Calculated properties

- SiO<sub>2</sub> [P3<sub>1</sub>21, #152], α-quartz phase, tensile loading in the [10-10] direction, remaining stresses relaxed to zero: DFT-PBEsol (remark: past the peak, where the crystal may have given way) tensile stress (true) at 42.5% extension 65.1 GPa
- non-crystalline InGaZnO<sub>4</sub>, O atom (neighbours Ga at 1.84 Å (which has 4 O), Ga at 1.84 Å (4 O), Zn at 2.03 Å (4 O); 3.77 Å from the defect) at an O vacancy (charge 0; the missing O was bonded to 1 In and 2 Ga; nearest metals Ga at 1.9 Å, In at 2.2 Å, Ga at 3.0 Å, In at 3.0 Å and Zn at 3.5 Å): DFT-r2SCAN (remark: such values missed their lab check; a learned potential made the glass; includes a lasting rearrangement of the glass) ¹⁷O QCC (C_Q) 5.33 MHz, quadrupole asymmetry parameter η 0.70
- vacuum-separated HfO<sub>2</sub> (001) slab containing 6 cation planes and constructed from the antipolar orthorhombic structure (space group Pbca), 2 oxygen per 52 Å² of each face exchanged for 2 fluorine apiece, indices for lattice parameters 10.0, 5.2 and 5.0 Å: r²SCAN+rVV10 (remark: not checked against measurements) σ<sub>surf</sub> along the 5.21 Å cell vector (tension-positive convention) -0.53 N/m, transverse surface stress (90° to the 5.21 Å cell axis, tensile > 0) 2.03 N/m, absolute off-diagonal component of the surface stress tensor, with one axis along the 5.21 Å cell edge 0.00 N/m
- acetic acid adsorbed on bare MgO(100), coverage 0.71 per nm², reacted: split into C2H3O2 (on Mg) and H (on O), 1 O-H bond opened: RPBE-D3//r²SCAN+rVV10 (remark: other products may be lower) energy of reactive adsorption from the gas phase, negative for exothermic adsorption -1.36 eV
- diamond cubic Si, Re interstitial (Re<sub>i</sub>), spin state with total moment 1 μB for defect charge 0 and 2 μB for defect charge -1: DD-r²SCAN (remark: the spin is unsure) mass-weighted displacement ΔQ between charge states 0 and -1 0.45 amu^½ Å, largest shift in atomic position between the relaxed 0 and -1 charge states 0.02 Å
- bare Ru(0001) surface, reaction MoO2Cl2 → MoO2Cl* + Cl* at a full inhibitor layer of (dimethylamino)trimethylsilane (bound by SiMe3(NMe2) → SiC5H14N* + ½ H2; 1.9 per nm²), surface cell area 1.57 nm²: optB88-vdW//r²SCAN+rVV10 (remark: not checked against measurements; the inhibitors move aside, over an unknown barrier) ΔE<sub>r</sub> for forming the adsorbed products from the non-interacting reactants -2.65 eV
- dissociation of SiBr<sub>2</sub>* into SiBr* and Br* on Si-terminated hexagonal MoSi<sub>2</sub>(10-11): r²SCAN+rVV10//rev-vdW-DF2 (remark: the same calculation in rev-vdW-DF2 missed its lab check) intrinsic activation energy of the surface step, from the adsorbed reactant 0.21 eV, transition-state energy referenced to the vapor-phase reactant -2.58 eV